Computed values

1. MnTe6O13 (space group R-3): r2SCAN+U and HSE06 optical permittivity ε_opt 4.55, lattice contribution to the static dielectric constant 20.8, real part of the refractive index 2.13, birefringence Δn 0.125, reflectivity below the band gap 0.131, optical polarizability 38.3 Å³ per formula unit
2. Ag3BiS3 (space group R3c): r²SCAN optical permittivity ε_opt 8.50, lattice contribution to the static dielectric constant 6.84, real part of the refractive index 2.92, birefringence Δn 0.105, reflectivity below the band gap 0.239, optical polarizability 27.2 Å³ per formula unit
3. warwickite MgScO(BO3): r²SCAN optical permittivity ε_opt 3.28, lattice contribution to the static dielectric constant 7.85, real part of the refractive index 1.81, birefringence Δn 0.033, reflectivity below the band gap 0.083, optical polarizability 7.37 Å³ per formula unit
4. KHg(CN)2I (space group Cmcm): r2SCAN and r2SCAN+rVV10 optical permittivity ε_opt 3.38, lattice contribution to the static dielectric constant 8.68, real part of the refractive index 1.84, birefringence Δn 0.151, reflectivity below the band gap 0.087, optical polarizability 17.7 Å³ per formula unit
5. NaGdSe2 (space group R-3m): HSE optical permittivity ε_opt 5.40, real part of the refractive index 2.32, birefringence Δn 0.274, reflectivity below the band gap 0.159, optical polarizability 14.6 Å³ per formula unit
6. CuGaAlO4 (space group P4122): HSE optical permittivity ε_opt 3.74, real part of the refractive index 1.93, birefringence Δn 0.090, reflectivity below the band gap 0.101, optical polarizability 7.78 Å³ per formula unit
7. Sr3ZnO4 (space group Cmmm): HSE optical permittivity ε_opt 3.74, real part of the refractive index 1.93, birefringence Δn 0.041, reflectivity below the band gap 0.101, optical polarizability 14.2 Å³ per formula unit
8. cubic perovskite KUO3: HSE optical permittivity ε_opt 4.12, real part of the refractive index 2.03, birefringence Δn 0.000, reflectivity below the band gap 0.115, optical polarizability 9.72 Å³ per formula unit
9. SrW2O6 (space group C2/m): r2SCAN+U and HSE06 optical permittivity ε_opt 4.29, lattice contribution to the static dielectric constant 9.19, real part of the refractive index 2.07, birefringence Δn 0.553, reflectivity below the band gap 0.122, optical polarizability 16.2 Å³ per formula unit
10. RbSF5 (space group Pnma): HSE optical permittivity ε_opt 2.05, real part of the refractive index 1.43, birefringence Δn 0.095, reflectivity below the band gap 0.031, optical polarizability 7.09 Å³ per formula unit
11. Lu3NbO7 (space group P-1): HSE optical permittivity ε_opt 4.24, real part of the refractive index 2.06, birefringence Δn 0.073, reflectivity below the band gap 0.120, optical polarizability 17.3 Å³ per formula unit
12. Hg2SO4 (space group P2/c): HSE optical permittivity ε_opt 3.64, real part of the refractive index 1.91, birefringence Δn 0.340, reflectivity below the band gap 0.097, optical polarizability 12.8 Å³ per formula unit; vs observed: refractive index 1.81 (at 589 nm, middle principal value)
13. In2HfF6 (space group P-3m1): HSE optical permittivity ε_opt 3.21, real part of the refractive index 1.79, birefringence Δn 0.130, reflectivity below the band gap 0.080, optical polarizability 15.8 Å³ per formula unit
14. BaSr4S5 (space group Immm): HSE optical permittivity ε_opt 4.23, real part of the refractive index 2.06, birefringence Δn 0.002, reflectivity below the band gap 0.119, optical polarizability 35.0 Å³ per formula unit
15. Mg14ZnCrO16 (space group Pmmm): HSE optical permittivity ε_opt 3.20, real part of the refractive index 1.79, birefringence Δn 0.026, reflectivity below the band gap 0.080, optical polarizability 30.5 Å³ per formula unit
16. Na2SO3 (space group P-3): r²SCAN optical permittivity ε_opt 2.44, lattice contribution to the static dielectric constant 3.84, real part of the refractive index 1.56, birefringence Δn 0.052, reflectivity below the band gap 0.048, optical polarizability 6.04 Å³ per formula unit; vs observed: refractive index 1.565 (hexagonal, at 589 nm, anisotropic crystal)
17. CsFeCl4 (space group Pnma): HSE optical permittivity ε_opt 2.76, real part of the refractive index 1.66, birefringence Δn 0.004, reflectivity below the band gap 0.062, optical polarizability 16.7 Å³ per formula unit
18. Li2Mn(SO4)2 (space group P21/c): r2SCAN+U and HSE06 optical permittivity ε_opt 2.40, lattice contribution to the static dielectric constant 3.89, real part of the refractive index 1.55, birefringence Δn 0.016, reflectivity below the band gap 0.046, optical polarizability 12.0 Å³ per formula unit
19. SeS (space group P1): r2SCAN and r2SCAN+rVV10 optical permittivity ε_opt 7.31, lattice contribution to the static dielectric constant 0.49, real part of the refractive index 2.70, birefringence Δn 0.860, reflectivity below the band gap 0.212, optical polarizability 8.32 Å³ per formula unit
20. Ba3Sr4(BO3)3F5 (space group P63mc): r²SCAN (remark: has imaginary modes) optical permittivity ε_opt 2.85, real part of the refractive index 1.69, birefringence Δn 0.034, reflectivity below the band gap 0.066, optical polarizability 32.0 Å³ per formula unit, largest ωLO among the polar modes 1321 cm-1
21. MgBeTe2 (space group Pmn21): r2SCAN and r2SCAN+rVV10 optical permittivity ε_opt 5.95, lattice contribution to the static dielectric constant 2.09, real part of the refractive index 2.44, birefringence Δn 0.017, reflectivity below the band gap 0.175, optical polarizability 16.3 Å³ per formula unit
22. KHSeO3 (space group P-1): r²SCAN optical permittivity ε_opt 2.71, lattice contribution to the static dielectric constant 3.69, real part of the refractive index 1.65, birefringence Δn 0.071, reflectivity below the band gap 0.060, optical polarizability 7.42 Å³ per formula unit
23. Sr3CoPtO6 (space group C2/c): r2SCAN+U and HSE06 (remark: has imaginary modes) optical permittivity ε_opt 4.19, real part of the refractive index 2.05, birefringence Δn 0.141, reflectivity below the band gap 0.118, optical polarizability 18.4 Å³ per formula unit, largest ωLO among the polar modes 648 cm-1
24. Cu2BeSiSe4 (space group I-42m): r²SCAN optical permittivity ε_opt 7.90, lattice contribution to the static dielectric constant 1.94, real part of the refractive index 2.81, birefringence Δn 0.145, reflectivity below the band gap 0.226, optical polarizability 26.2 Å³ per formula unit